DFT results

Si_Ge in CrCoGe (P6₃/mmc) (on 1 of 12 sublattice sites) was studied in TM (remark: doubtful: it includes the strain energy of another functional's geometry), where its substitution energy equals -0.59 eV. Pb_Sn (site 2 of 2) in SnF₃ (Fm3̄m) (on 1 of 8 sublattice sites) was studied in DFT (r2SCAN) (remark: doubtful: it includes the strain energy of another functional's geometry), where its substitution energy equals -0.79 eV. P_S in Ag₂CuSbS₄ (I4̄2m) (on 1 of 16 sublattice sites) was studied in DFT (LDA) (remark: doubtful: it includes the strain energy of another functional's geometry), where its substitution energy equals 1.01 eV. B_Si (site 10 of 10) in Sn₂Si₅ (P1) (on 1 of 20 sublattice sites) was studied in DFT (r2SCAN) (remark: doubtful), where its substitution energy equals 0.64 eV. Sb substituting for Si (site 1 of 2) in CuInSi2O6 (R3) (1 in 8) was studied in DFT (LDA) (remark: doubtful: it includes the strain energy of another functional's geometry), where its substitution energy equals 5.56 eV. Br_Cl in ZrCl₂I₂ (P2/c) (on 1 of 12 sublattice sites) was studied in MACE-MPA-0+D3(BJ) (machine-learned potential), where its substitution energy equals 0.40 eV. Within OFR2, Zn_Pt in MoPt₄ (C2/m) (on 1 of 24 sublattice sites) (remark: doubtful: it includes the strain energy of another functional's geometry) is found to have a substitution energy of -0.57 eV. Ni_Cr in CrTiWN₃ (P3m1) (on 1 of 4 sublattice sites) was studied in PET-OMat-S (machine-learned potential), where its substitution energy equals 1.73 eV. Bi_Ti in K₂HTiF₇ (P2₁/m) (on 1 of 4 sublattice sites) was studied in BEEF-vdW (remark: doubtful: it includes the strain energy of another functional's geometry), where its substitution energy equals 7.29 eV. N_O in Ba₂RuInO₆ (Fm3̄m) (on 1 of 18 sublattice sites) was studied in hybrid DFT (HSE06) (remark: not the ground state), where its substitution energy equals 4.20 eV. Mn substituting for V in TaV2C2 (R-3m) (1 in 14) was studied in DFT (PBEsol), where its substitution energy equals 0.96 eV. I_Br (site 2 of 2) in Cs₂TaSBr₅ (I4mm) (on 1 of 20 sublattice sites) was studied in vdW-DF2 (remark: doubtful: it includes the strain energy of another functional's geometry), where its substitution energy equals 0.62 eV.